Computed values

Within r2SCAN+U, Cr2KF6 in Fdd2 (remark: the magnetic order is undecided) is found to have a largest local moment of 3.13 μB, a spontaneous magnetization of 0.57 T and a ferromagnetic stabilization energy relative to the lowest competing magnetic order of 0.0 meV per magnetic atom.
Within r²SCAN, CrMnSe2Br in Pnma (remark: the magnetic order is undecided) is found to have a largest local moment of 4.41 μB, a spontaneous magnetization of 0.82 T and a ferromagnetic stabilization energy relative to the lowest competing magnetic order of 0.0 meV per magnetic atom.